First-principles data

## IrSr2, (110) surface slab, about 8 Å thick, with platinum in place of the outermost iridium
DFT-r2SCAN results
remark: doubtful
density of states within about 0.2 eV of the Fermi energy: 0.566 states/eV per atom

## Ni3Pt in #139, (100) surface, t_film = 9.0 Å
DFT-HSE06 results
remark: doubtful: the cells may be in different spin or electronic states, so their differences needn't come from the stated change
density of states within about 0.2 eV of the Fermi energy: 0.234 states/eV per atom
spin polarization around the Fermi energy: -8.49 %
largest local magnetic moment (spin contribution): 1.273 μB

## Cr4Mo in #87, (110) surface, t_film = 9.1 Å
DFT (LDA) results
density of states within about 0.2 eV of the Fermi energy: 0.803 states/eV per atom

## InZn3Ca2 in #8, (010) surface, t_film = 4.5 Å
DFT-PBEsol results
density of states within about 0.2 eV of the Fermi energy: 0.727 states/eV per atom

## TaTi8 in #139
optPBE-vdW results
density of states within about 0.2 eV of the Fermi energy: 1.673 states/eV per atom

## Y3RuAu2 in P4/mmm
DFT-PBEsol results
density of states within about 0.2 eV of the Fermi energy: 0.615 states/eV per atom
Hill shear modulus: 39.85 GPa
E_Hill: 106.2 GPa
elastic constant C11: 160.8 GPa
elastic constant C12: 73.51 GPa
elastic constant C13: 81.01 GPa

## Ir6Zr2B in #225, (111) surface, t_film = 9.3 Å
r2SCAN+SOC results
density of states within about 0.2 eV of the Fermi energy: 0.358 states/eV per atom

## Cu3AgTi2 in #156, (11-20) surface, t_film = 8.1 Å
DFT (LDA) results
density of states within about 0.2 eV of the Fermi energy: 0.912 states/eV per atom